Calculated properties

Within DFT-LDA, Zr3CoSi2 (Pnma) is found to have an average DOS within approximately ±0.4 eV of the Fermi level of 0.743 states/eV per atom.
Sr₂Ag₄BiSb₃ (C222, orthorhombic) was studied in DFT (r2SCAN), where its average DOS within approximately ±0.4 eV of the Fermi level equals 0.233 states/eV per atom.
A neutral Cu vacancy in Pt5Cu (P4/mmm) (24-atom cell) was studied in r2SCAN+D3(BJ), where its average DOS within approximately ±0.4 eV of the Fermi level equals 1.324 states/eV per atom.
Within r2SCAN+SOC, Cd replacing Y (Cd_Y) in YB₄ (yttrium tetraboride) (P4/mbm, tetragonal) (on 1 of 8 sublattice sites) is found to have an average DOS within approximately ±0.4 eV of the Fermi level of 0.118 states/eV per atom.
Within DFT (r2SCAN), Cu replacing Ni (Cu_Ni) in Hf₂Ni (I4/mcm, tetragonal) (25% Cu doping) (remark: doubtful: the average over energy may be far from the value at the Fermi level itself, and can even change the other way) is found to have an average DOS within approximately ±0.4 eV of the Fermi level of 1.021 states/eV per atom.
A neutral Cu vacancy (next to 8 Cu and 2 Zn) in YCu11Zn (P-1) (26-atom cell) was studied in DFT-LDA, where its average DOS within approximately ±0.4 eV of the Fermi level equals 0.377 states/eV per atom.
Within r2SCAN+rVV10, Fe₆Ga₂B (P31m, trigonal) is found to have an average DOS within approximately ±0.4 eV of the Fermi level of 0.491 states/eV per atom, a spin polarization ratio near the Fermi energy of -57.63 % and a maximum local spin moment of 2.748 Bohr magnetons.
Within DFT (r2SCAN), Y₃InS (Cmcm, orthorhombic) is found to have an average DOS within approximately ±0.4 eV of the Fermi level of 0.699 states/eV per atom.
Within hybrid DFT (HSE06), Au replacing Rh (Au_Rh) in ScMnRh₂ (Fm3̄m, cubic) (on 1 of 16 sublattice sites) is found to have an average DOS within approximately ±0.4 eV of the Fermi level of 0.262 states/eV per atom, a spin polarization ratio near the Fermi energy of -15.60 % and a maximum local spin moment of 4.341 Bohr magnetons.
Within DFT (PBEsol), Re substituting for Pd in MoSi2-type Ti2Pd (I4/mmm) (1 in 9) is found to have an average DOS within approximately ±0.4 eV of the Fermi level of 0.783 states/eV per atom.
Co₁₁Pb₃Si₂ (P4/mmm, tetragonal) was studied in DFT (r2SCAN), where its average DOS within approximately ±0.4 eV of the Fermi level equals 0.623 states/eV per atom, its spin polarization ratio near the Fermi energy equals -45.61 % and its maximum local spin moment equals 2.010 Bohr magnetons.
Sr₃CaPt₂Pd (R3m, rhombohedral) was studied in DFT (PBEsol), where its average DOS within approximately ±0.4 eV of the Fermi level equals 0.324 states/eV per atom, its G_H equals 21.04 GPa, its polycrystalline Young's modulus (Hill) equals 55.27 GPa, its highest Γ-point phonon frequency of the simulation cell equals 179.0 1/cm, its energy of mixing ΔE_mix (reference states: Ca₄Pt₂Pd and Sr₄Pt₂Pd, both in space group R3̄m) equals 18.30 meV/atom and its ν (Hill average) equals 0.313.
Within AM05, a neutral native N interstitial (Nᵢ) in Ta₂Nb₂VN₅ (P6̄m2, hexagonal) (supercell of 40 atoms) is found to have an average DOS within approximately ±0.4 eV of the Fermi level of 0.176 states/eV per atom.
A neutral Sc monovacancy (V_Sc) in Sc₆Ga₂O (Fm3̄m, cubic) (supercell of 36 atoms) was studied in HISS, where its average DOS within approximately ±0.4 eV of the Fermi level equals 0.761 states/eV per atom.
Within DFT (PBEsol), Ge substituting for Ga in Ti2GaN (P63/mmc) (1 in 8) is found to have an average DOS within approximately ±0.4 eV of the Fermi level of 0.433 states/eV per atom.
Within DFT (r2SCAN), Hf substituting for La (14-fold site) in La2Pd3NiGa2 (P3m1) (1 in 8) is found to have an average DOS within approximately ±0.4 eV of the Fermi level of 0.554 states/eV per atom.